{"formula": "PbSi5C6", "sg": "P3m1, no. 156", "case": "neutral Pb-on-Si antisite defect (site 5 of 5), 36-atom cell, μi = μi(pure element)", "xc": "DFT-PBE", "defect formation energy [eV]": 3.94}
{"formula": "Bi2Sb2S3Te2Se", "sg": "Cm, no. 8", "xc": "DFT-r2SCAN", "remark": "doubtful", "hole mass (harmonic mean over directions) [m_e]": 0.407}
{"formula": "BiAsO4", "sg": "I41/a", "case": "(001) surface, 8.9 Å film", "xc": "DFT-PBE", "computed smallest direct gap [eV]": 2.683}
{"formula": "Cs2AgAlCl6", "sg": "Fm-3m", "case": "neutral Cs vacancy, 40-atom cell, from the pure elements", "xc": "PET-OMat-S (machine-learned potential)", "defect formation energy [eV]": 4.36}